DFT results

Q: What does HSE give for hexagonal Hf₂ZnC in No. 194 (remark: doubtful: it includes the strain energy of another functional's geometry)?
A: The formation energy from the elements is -0.6 eV atom⁻¹.

Task: estimate the vdW-DF result for rhombohedral CsRbBr₂F₁₂ in No. 166 (remark: doubtful: it includes the strain energy of another functional's geometry).
Answer: formation energy from the elements -1.6 eV atom⁻¹

Q: What does r²SCAN give for the (100) surface of orthorhombic ordered Cd₀.₅Hg₀.₅S in No. 33 (film 7.2 angstroms in thickness)?
A: The electron affinity is 4.5 eV.

Task: estimate the HSE result for Ge substituting for In (site 4 of 6) in Au5Ag2In6Sb2 in P1 (1 in 12).
Answer: substitution energy E_sub 0.8 eV

Task: estimate the r²SCAN+rVV10 result for monoclinic SnAt₂ in No. 12.
Answer: unit-cell parameter a 7.850 angstrom, b 4.536 angstrom, c lattice constant 14.71 angstrom, ρ 6.942 g cm⁻³, mean nearest-neighbour distance 3.262 angstrom and average nearest-neighbor distance around Sn (CN = 6) 3.263 angstrom

Q: What does SCAN+rVV10 give for Cr substituting for Al in Fe3Al in Fm-3m (1 in 8) (remark: doubtful)?
A: The electronic DOS in a window of about ±0.4 eV centered on the Fermi energy is 0.758 states/eV per atom, the electron spin polarization in an energy window around E_F is -49.49 %, the net spin magnetization integrated over the cell is 57.3 μB and the largest atomic spin magnetic moment is 2.628 μB.

Task: estimate the GGA-PBEsol result for Cu incorporated on the Co sublattice (CuCo) in cubic Laves phase TiCo₂ (1 out of 16).
Answer: electronic DOS in a window of about ±0.4 eV centered on the Fermi energy 1.383 states/eV per atom

Q: What does r²SCAN give for the (010) surface of monoclinic Cs₂BaCd₂Te₄ in No. 12 (film 9.4 angstroms in thickness)?
A: The electron affinity is 2.5 eV.

Task: estimate the r²SCAN result for the (100) surface of Ba2Sr2P2O in I4/mmm (4.8 Å film).
Answer: ionization energy 2.3 eV

Q: What does PET-OMat-S (machine-learned potential) give for orthorhombic AuAgCu₂ in No. 47?
A: The bulk modulus K is 123 GPa.

Task: estimate the r²SCAN result for tetragonal Pd₄CuNiIn₆ in No. 139.
Answer: formation energy from the elements -0.4 eV atom⁻¹

Task: estimate the HSE03 result for tetragonal NiAl₂O₄ (nickel aluminum oxide) in No. 141.
Answer: largest atomic spin magnetic moment 1.748 μB